{"formula": "bare (111)-oriented rhodium surface", "case": "ordered monolayer of the alkyne C10H18 (R-C≡CH → RCC* + ½ H2, R = octyl), 5.36 molecules per nm², 1 per cell", "xc": "rev-vdW-DF2", "remark": "this kind of calculation missed its lab check; such tilts were far too large", "tilt angle of the tails relative to the surface normal [deg]": 4}
{"formula": "SiHI3* → SiI3* + H* on the Mo/Si-terminated (110) surface of tetragonal MoSi2", "xc": "harmonic transition-state theory on optB88-vdW//rev-vdW-DF2", "remark": "the same calculation in rev-vdW-DF2 missed its lab check on barriers; it probably has a faster way to split", "base-10 logarithm of the forward reaction rate constant in s⁻¹ at 200 °C": 7.4, "base-10 logarithm of the forward reaction rate constant in s⁻¹ at 300 °C": 8.4, "base-10 logarithm of the forward reaction rate constant in s⁻¹ at 400 °C": 9.2, "lg(k_rev/s⁻¹) at 300 °C, site-normalised, unit coverages": 6.8, "log10 of the reactive uptake coefficient per gas-surface collision at T = 300 °C": 0.0}